Calculated properties

- Ag₂CuO₆Se₂ (C2/m, monoclinic): r²SCAN+U+rVV10 principal EFG component Vzz at the Ag site -11.1 ×10²¹ V/m², Ag quadrupolar asymmetry parameter ηQ 0.29, principal EFG component Vzz at the Cu site -7.26 ×10²¹ V/m², Cu quadrupolar asymmetry parameter ηQ 0.03, modulus of the copper nuclear quadrupole coupling e²Qq/h 38.6 MHz, frequency of the uppermost Cu NQR line 19.3 MHz
- Au₂O₂Sr (I4₁/amd, tetragonal): DFT (r2SCAN) band-gap shift per unit pressure -98.1 meV/GPa, theoretical hydrostatic deformation potential of the gap (dE_g/dlnV) 6.19 eV, theoretical V(∂Eg^dir/∂V) 6.19 eV, bulk modulus (K) 63.0 GPa
- NiSc₄Zr (P4/mmm, tetragonal): DFT (r2SCAN) plasma frequency ωp 3.34 eV, Fermi velocity vF (rms) 2.87 ×10⁵ m/s, ρ0λ product 13.3 ×10⁻¹⁶ Ω m², minimum plasma frequency 2.97 eV, largest principal plasma frequency 3.52 eV, ρλ along the most favorable axis 12.3 ×10⁻¹⁶ Ω m²
- C₆H₂BrF₃ (Pc, monoclinic): r²SCAN+SOC spin splitting of the valence band 0.00 meV, spin splitting ΔCB 2 meV